Within r2SCAN, Mo2AsS2 in P21/m is found to have a calculated band gap of 0.00 eV.
CsCmTe4 in No. 125 was studied in HSE06, where its calculated band gap equals 0.82 eV.
Ba2MgIn2Bi4 in No. 12 was studied in r²SCAN+rVV10, where its calculated band gap equals 0.00 eV.
Ba2Sb2O2Se3 in No. 12 was studied in HSE06, where its calculated band gap equals 1.45 eV.
CaLaMnNbO6 in No. 7 was studied in r²SCAN+U, where its calculated band gap equals 2.98 eV.
Within HSE06, NaTl2InCl6 in No. 87 is found to have a calculated band gap of 4.49 eV.
BaZnSn in No. 129 was studied in r2SCAN, where its calculated band gap equals 0.00 eV.
C11H7ClO3 in No. 2 was studied in HSE06, where its calculated band gap equals 3.13 eV.
Within HSE06, Sr4Ir6O19 in No. 197 is found to have a calculated band gap of 0.56 eV.
Within HSE06, YScCu2Ge2 in No. 164 is found to have a calculated band gap of 0.00 eV.
Within HSE06, Tl4TeSe in P21/m is found to have a calculated band gap of 0.66 eV.
Within r²SCAN+rVV10, C10H8CdN2O2S2 in No. 14 is found to have a calculated band gap of 2.80 eV.